## Cu5La4Sb8 (space group P4mm, tetragonal)
r2SCAN meta-GGA results
spectral width of the hyperbolic region: 0.66 eV
metric chroma (C*): 1
L* colour parameter: 76
redness (a*): 1
b*: -1
minimum plasma frequency over polarization directions: 0.53 eV

## WTa5 (space group C2/m, monoclinic)
r2SCAN+rVV10 results
spectral width of the hyperbolic region: 0.00 eV
metric chroma (C*): 3
L* colour parameter: 72
redness (a*): 3
b*: -1
minimum plasma frequency over polarization directions: 6.05 eV

## TcMoHf (space group Cmcm, orthorhombic)
r2SCAN+rVV10 results
spectral width of the hyperbolic region: 0.00 eV
metric chroma (C*): 1
L* colour parameter: 81
redness (a*): -1
b*: -1
minimum plasma frequency over polarization directions: 4.56 eV

## BeRuMo (space group Pnma, orthorhombic)
r2SCAN+rVV10 results
spectral width of the hyperbolic region: 0.00 eV
metric chroma (C*): 2
L* colour parameter: 84
redness (a*): 0.00
b*: -2
minimum plasma frequency over polarization directions: 2.13 eV

## La10C4I15 (space group P-1, triclinic)
r2SCAN+rVV10 results
spectral width of the hyperbolic region: 0.00 eV
metric chroma (C*): 17
L* colour parameter: 57
redness (a*): -7
b*: 16
minimum plasma frequency over polarization directions: 0.11 eV

## IrSrSi3 (space group I4mm, tetragonal)
r2SCAN meta-GGA results
spectral width of the hyperbolic region: 0.00 eV
metric chroma (C*): 11
L* colour parameter: 80
redness (a*): 1
b*: 11
minimum plasma frequency over polarization directions: 4.08 eV

## kagome Sn2Fe3 (space group R-3m, rhombohedral)
r2SCAN meta-GGA results
spectral width of the hyperbolic region: 0.00 eV
metric chroma (C*): 7
L* colour parameter: 80
redness (a*): -2
b*: 6
minimum plasma frequency over polarization directions: 3.54 eV

## Ga3PdPr (space group I-4m2, tetragonal)
r2SCAN meta-GGA results
spectral width of the hyperbolic region: 0.00 eV
metric chroma (C*): 2
L* colour parameter: 75
redness (a*): 0.00
b*: -2
minimum plasma frequency over polarization directions: 4.91 eV

## Ti8Li5O16 (space group P1, triclinic)
r2SCAN meta-GGA results
spectral width of the hyperbolic region: 0.85 eV
metric chroma (C*): 36
L* colour parameter: 67
redness (a*): -21
b*: 29
minimum plasma frequency over polarization directions: 0.51 eV

## Nb3ZrN4 (space group Pm-3m, cubic)
r2SCAN meta-GGA results
spectral width of the hyperbolic region: 0.00 eV
metric chroma (C*): 10
L* colour parameter: 94
redness (a*): -1
b*: 10
minimum plasma frequency over polarization directions: 9.18 eV

## Hf6ScN (space group C2/c, monoclinic)
r2SCAN meta-GGA results
spectral width of the hyperbolic region: 0.00 eV
metric chroma (C*): 2
L* colour parameter: 77
redness (a*): 1
b*: -2
minimum plasma frequency over polarization directions: 1.65 eV

## Ag2TeS2 (space group C2/m)
r2SCAN+rVV10 results
spectral width of the hyperbolic region: 0.00 eV
metric chroma (C*): 4
L* colour parameter: 69.4
redness (a*): -1
b*: -3
minimum plasma frequency over polarization directions: 1.83 eV

## BaLaBi (space group I4/mmm)
r2SCAN meta-GGA results
spectral width of the hyperbolic region: 0.02 eV
metric chroma (C*): 3
L* colour parameter: 67
redness (a*): -2
b*: -2
minimum plasma frequency over polarization directions: 0.98 eV

## PdAg2S (space group Cmcm)
r2SCAN meta-GGA results
spectral width of the hyperbolic region: 0.01 eV
metric chroma (C*): 1
L* colour parameter: 69
redness (a*): 0.00
b*: -1
minimum plasma frequency over polarization directions: 1.14 eV

## VNi2P3 (space group Pmc21)
r2SCAN meta-GGA results
spectral width of the hyperbolic region: 0.00 eV
metric chroma (C*): 2
L* colour parameter: 75
redness (a*): 0.00
b*: 2.3
minimum plasma frequency over polarization directions: 2.58 eV

## AlTi2Si3 (space group Amm2, orthorhombic)
r2SCAN meta-GGA results
spectral width of the hyperbolic region: 0.00 eV
metric chroma (C*): 1
L* colour parameter: 76
redness (a*): 1
b*: -1
minimum plasma frequency over polarization directions: 2.66 eV

## Ta5GeB2 (space group I4/mcm)
r2SCAN meta-GGA results
spectral width of the hyperbolic region: 0.00 eV
metric chroma (C*): 3
L* colour parameter: 76
redness (a*): 1
b*: 3
minimum plasma frequency over polarization directions: 3.50 eV

## Sr6Sb3O (space group Cmc21, orthorhombic)
r2SCAN+rVV10 results
spectral width of the hyperbolic region: 0.12 eV
metric chroma (C*): 6
L* colour parameter: 62
redness (a*): -1
b*: -6
minimum plasma frequency over polarization directions: 1.02 eV

## Sc5SbTe5 (space group C2/m, monoclinic)
r2SCAN+rVV10 results
spectral width of the hyperbolic region: 0.00 eV
metric chroma (C*): 4
L* colour parameter: 65.6
redness (a*): -3
b*: -3
minimum plasma frequency over polarization directions: 2.75 eV

## tantalum hemicarbide (space group Pbcn, orthorhombic)
r2SCAN meta-GGA results
spectral width of the hyperbolic region: 0.00 eV
metric chroma (C*): 3
L* colour parameter: 75
redness (a*): 2
b*: 2
minimum plasma frequency over polarization directions: 2.45 eV

## Nb6RhPd (space group P4/mmm)
r2SCAN meta-GGA results
spectral width of the hyperbolic region: 0.00 eV
metric chroma (C*): 5
L* colour parameter: 89
redness (a*): -1
b*: 5
minimum plasma frequency over polarization directions: 3.87 eV

## Fe4AlSi3 (space group R3)
r2SCAN meta-GGA results
spectral width of the hyperbolic region: 0.00 eV
metric chroma (C*): 2
L* colour parameter: 74
redness (a*): -2
b*: 0.7
minimum plasma frequency over polarization directions: 2.40 eV

## CoTi4Sb2 (space group I4/mcm, tetragonal)
r2SCAN+rVV10 results
spectral width of the hyperbolic region: 0.00 eV
metric chroma (C*): 4
L* colour parameter: 76.4
redness (a*): 4
b*: 0.0
minimum plasma frequency over polarization directions: 1.06 eV

## Bi3S4 (space group R-3m, rhombohedral)
r2SCAN meta-GGA results
spectral width of the hyperbolic region: 0.24 eV
metric chroma (C*): 12
L* colour parameter: 70
redness (a*): -3
b*: -12
minimum plasma frequency over polarization directions: 1.16 eV